compound	space group	system	method	remark	result
Pt3SeS5	-	2D sheet, strained +0.75% along both in-plane axes	GGA-PBEsol	-	mean distance to the nearest neighbour 2.395 Å; height between the outermost atoms 2.542 Å; shortest distance from Se to its first shell of neighbours 2.487 Å; longest distance from Se to its first shell of neighbours 2.487 Å
Sr2CdWO6	Imm2	-	GGA-PBEsol	doubtful	hole mass (harmonic mean over directions) 0.702 m_e